First-principles data

Q: What does r²SCAN give for 237Np Mössbauer spectroscopy of Np2NaF8 in P-1, #2?
A: The isomeric shift of Np referred to NpAl2 is 16 mm/s.